At the HISS level, GeMg2 (P4/nmm, tetragonal) shows a DOS within ~0.4 eV of E_F of 0.195 states/eV per atom.